Calculations on In3AsSb2 [Imm2] (under -0.75% of biaxial strain in the (100) plane ({110} on the underlying cubic axes)) with PBE+SOC yield a calculated E<sub>LUMO</sub> − E<sub>HOMO</sub> of 0.051 eV.

With revPBE, we obtain for TiZrBiNaO<sub>6</sub> [Cm] (remark: doubtful) a hole conductivity effective mass (directional harmonic mean) of 1.784 m₀.